Computed values

1. diamond cubic Si [Fd-3m], Au on Si's site next to interstitial H, charge -1, C1 but nearly Cs symmetry: r2SCAN meta-GGA bond length H-Au (at the defect, 64-site cell, one k-point) 1.621 Å, net spin moment 1 μB